Simulation summary

Si–N bond cleavage by aqueous HF<sub>2</sub>⁻ in the silicon nitride cluster model Si(OH)<sub>3</sub>-NH<sub>2</sub>, 2 additional explicit H₂O, etchant at 1 mol L⁻¹, associative reaction path / DLPNO-CCSD(T)/CBS//B3LYP-D4 plus ωB97M-V/SMD solvation (remark: this method missed its lab check; ωB97M-V's Si-N barriers are far below those from measured etch rates) / free energy of activation ΔG<sub>act</sub> (25 °C, max. rise from reactants or any prior minimum): 46.7 kJ mol⁻¹ / log10 of the Eyring rate constant per bond (s⁻¹) at 25 °C and 1 M etchant: 4.6
aqueous Si–O hydrolysis (cluster: Si(OSiH<sub>3</sub>)<sub>3</sub>-OH, model for: SiO<sub>2</sub>, reagent: H2O, assisting species: NH<sub>3</sub>), 1 M etchant, 3 more waters treated explicitly, associative channel, distinct from the lowest-lying path found / ωB97M-V/SMD//B3LYP-D4 (remark: this method missed its lab check) / free energy of activation ΔG<sub>act</sub> (25 °C, max. rise from reactants or any prior minimum): 62.3 kJ mol⁻¹